Q: What does HSE06 give for a (010)-oriented surface of Sr2Ag2In (C2/c) (12.2 Å thin film)?
A: The work function is 2.9 eV.

Task: estimate the r2SCAN+rVV10 result for a (100)-oriented surface of LaCoGe3 (I4mm) (8.6 Å thin film).
Answer: work function 4.1 eV

Q: What does HISS give for a (001)-oriented surface of CrNi2 (I4/mmm) (5.3 Å thin film) (remark: doubtful)?
A: The work function is 4.1 eV.

Task: estimate the HSE06 result for a (110)-oriented surface of CoPtCu2 (P4mm) (7.5 Å thin film).
Answer: work function 4.6 eV